DFT results

| Crystal | Symmetry | Theory | Bulk modulus B0 [GPa] |
|---|---|---|---|
| ZrCuAl | Imma | DFT-PBEsol | 130 |